Simulation summary

## Mg4CuIn (space group C2/c), lithium substitutional on magnesium (Li_Mg) (13-fold site), 1 in 16
PET-MAD-S 1.6 (machine-learned potential) results
substitution energy E_sub: -0.15 eV

## RaCoO6At(11-20) surface (space group P312), 5.2 Å film
PBEsol results
surface energy: 0.51 J m⁻²

## Ni2Pd2CuAg (space group P-1)
r2SCAN results
remark: doubtful: it includes the strain energy of another functional's geometry
ΔE_mix vs. C2/m Pd4CuAg and C2/m Ni4CuAg: 8.256 meV/atom

## Ca3MgN (space group Pm-3m)
r²SCAN+D4 results
density of states within about 0.4 eV of the Fermi energy: 0.624 states/eV per atom

## MnNiP(1 0 0) surface (space group P4/nmm), 8.4 Å film
PBEsol results
surface energy: 2.04 J m⁻²

## RbSnInCl6(11-20) surface (space group P312), 3.5 Å film
PBEsol results
surface energy: 0.13 J m⁻²

## RbCrS2O8 (space group P-3), selenium substitutional on sulfur (Se_S), 1 in 6
r2SCAN results
theoretical largest spacing between adjacent energy levels near the Fermi level: 3.005 eV
theoretical gap between the highest occupied and lowest unoccupied levels: 3.005 eV

## Ba4Zn3Ge (space group Pmm2)
PBEsol results
density of states within about 0.4 eV of the Fermi energy: 0.859 states/eV per atom